1. amorphous InGaZnO4, Ga atom (bonded to 5 O; 3.97 Å from the defect) at an O vacancy (charge +2; the missing O was bonded to 2 In and 1 Ga; nearest metals Ga at 2.4 Å, In at 2.5 Å, In at 2.5 Å, Ga at 3.0 Å and Zn at 3.1 Å): r²SCAN (remark: not checked against measurements; a learned potential made the glass; without the cell's charged background, about 0.2 eV higher per unit of positive charge; with the core hole its sign may differ) Ga 1s binding energy shift in the initial-state approximation, relative to the Ga mean in the pristine film 0.28 eV, Ga 1s BE shift (initial state only, same atom, defective minus pristine) 0.17 eV